{"compound": "AlN(10-10), with one NH2 on each top Al and one H on each top N", "system": "band of the Al-N stretch of NH2 bonded to Al and Hf (mixed with the antisymmetric Al-N stretch of NH bonded to three Al; one mode per cell) at the reacting site after the step N-H* + HfCl4 → N-HfCl3* + HCl, 0.9 nm² cell", "method": "r²SCAN+rVV10", "remark": "noisy force constants; the product may have lower forms", "Cartesian force constant between the bond's two atoms (along the bond) [eV/Å²]": 9.6, "share of the named motion in the band [%]": 64}